Relaxed structures from a DFT study of these cases:
- SnCl4 adsorbed on Si(100)-(2×1), with one Cl on each dimer atom
- the reaction SnCl4 → SnCl3* + Cl* (opening one of the surface's Si-Si bonds) on Si(100)-(2×1), with one Cl on each dimer atom

They can include metastable forms and reference structures, such as a clean host or a free molecule. Learned potentials proposed many of the starting structures, and made any amorphous part.

A slab (Cl12H16Si56Sn), relaxed in r2SCAN+rVV10 with the first 32 atoms held:
85
Lattice="10.8715 0 0 0 10.8715 0 0 0 30" pbc="T T F"
H 0.805 0.805 6.004
H 6.24 0.804 6
H 1.913 1.913 6.004
H 7.35 1.914 6
H 3.523 3.523 6.004
H 8.958 3.522 6
H 4.63 4.63 6.004
H 10.068 4.632 6
H 0.804 6.24 6
H 6.241 6.241 6.004
H 7.348 7.348 6.004
H 1.914 7.35 6
H 3.522 8.958 6
H 8.959 8.959 6.004
H 4.632 10.068 6
H 10.066 10.066 6.004
Si 0 0 6.927
Si 5.436 0 6.927
Si 2.718 2.718 6.927
Si 8.154 2.718 6.927
Si 0 5.436 6.927
Si 5.436 5.436 6.927
Si 2.718 8.154 6.927
Si 8.154 8.154 6.927
Si 4.077 1.359 8.286
Si 9.513 1.359 8.286
Si 1.359 4.077 8.286
Si 6.795 4.077 8.286
Si 4.077 6.795 8.286
Si 9.513 6.795 8.286
Si 1.359 9.513 8.286
Si 6.795 9.513 8.286
Si 8.138 0.022 9.634
Si 5.463 2.7 9.642
Si 2.693 5.455 9.639
Si 0.026 8.126 9.642
Si 5.428 8.153 9.624
Si 2.724 10.868 9.641
Si 10.856 2.746 9.652
Si 8.161 5.417 9.667
Si 4.075 4.08 10.919
Si 9.514 9.512 10.91
Si 1.369 1.389 10.96
Si 6.759 6.784 10.971
Si 4.076 9.489 11.002
Si 6.816 1.369 11.064
Si 9.523 4.083 11.094
Si 1.351 6.772 11.078
Si 10.835 0.035 12.236
Si 8.184 8.13 12.237
Si 2.791 2.719 12.295
Si 5.32 5.464 12.311
Si 2.706 8.182 12.416
Si 5.468 10.796 12.365
Si 8.143 2.743 12.494
Si 0.039 5.403 12.519
Si 4.085 1.285 13.647
Si 1.292 9.599 13.645
Si 6.696 4.215 13.716
Si 9.485 6.871 13.748
Si 6.875 9.434 13.671
Si 9.556 1.304 13.767
Si 1.506 3.972 13.807
Si 4.031 6.809 13.807
Si 2.271 0.443 14.904
Si 7.662 5.981 14.95
Si 5.929 7.686 14.917
Si 10.395 8.735 14.901
Si 8.64 10.328 14.931
Si 0.539 2.145 14.961
Si 5.417 2.693 14.959
Si 2.596 5.512 15.276
Cl 0.659 5.958 15.986
Cl 6.901 1.999 16.174
Cl 3.962 3.113 16.393
Cl 5.42 8.25 16.83
Cl 2.872 10.76 16.785
Cl 10.861 2.485 16.906
Cl 8.244 5.502 16.857
Cl 0.091 8.783 16.88
Cl 8.207 10.311 16.949
Sn 3.313 5.783 17.865
Cl 5.42 5.292 18.725
Cl 2.704 7.796 18.871
Cl 1.984 4.26 19.036
